Q: What does r2SCAN+rVV10 give for the reaction MoO2Cl2 → MoO2Cl* + Cl* at a full inhibitor layer of trimethoxy(phenyl)silane (bound by SiPh(OMe)3 → SiC9H13O3* + ½ H2; 1.3 per nm²) on bare Mo(110) (1.54 nm² cell) (remark: an unconfirmed saddle)?
A: The QTAIM charge of the reacting Cl atom at the transition state is -0.66 e.

Q: What does r2SCAN+rVV10 give for the reaction SiHCl3(g) → SiHCl2* + Cl* (dissociative adsorption) at two neighbouring atoms of a step's edge (bare Si and bare Si) on otherwise hydrogen-covered (000-1) face of 4H-SiC with bilayer steps (2.62 nm² slab cell) (remark: its electronic state is in doubt)?
A: The q_B(reacting Cl, TS) is -0.79 e.

Task: estimate the r2SCAN+rVV10 result for the etch step *Ru + *Cl → RuCl(g) (the Ru is an adatom, and takes Cl from the terrace) on Ru(0001) with 1.0 Cl/nm² on the terrace (lateral cell area of 1.01 nm²) (remark: a structure isn't fully relaxed).
Answer: Bader atomic charge of the reacting chlorine atom in the transition-state structure -0.54 e

Task: estimate the r2SCAN+rVV10 result for the etch step *RhCl + *Cl → RhCl2(g) (the Rh is an adatom, and takes Cl from the terrace) on Rh(111) with 1.0 Cl/nm² on the terrace (lateral cell area of 0.99 nm²) (remark: r2SCAN+rVV10's magnetism here may be an artefact).
Answer: Bader atomic charge of the reacting chlorine atom in the transition-state structure -0.45 e